{"compound": "Nd4RuAl", "space_group": "F-43m", "system": "face: (1 0 0)", "method": "r2SCAN+rVV10, with faces that a learned potential relaxed and DFT didn't", "formation energy of a 5 nm nanoparticle from MLIP-relaxed slabs (no DFT relaxation) [eV/atom]": -0.035}